Calculated properties

We ran r2SCAN on an O atom (bonded to 2 In and 1 Zn; 3.26 Å from the defect) at interstitial H (charge -1; as H on metal; nearest metals Zn at 1.6 Å, In at 2.5 Å, Zn at 2.7 Å, Zn at 3.0 Å and In at 3.1 Å) in low-density a-InGaZnO4 model with ρ = 4.75 g·cm⁻³ (remark: such values missed their lab check; a learned potential made the glass; usually not the lowest form at this charge; includes a lasting rearrangement of the glass) and found that its quadrupole coupling C_Q of ¹⁷O is 4.71 MHz and its field-gradient asymmetry η is 0.21.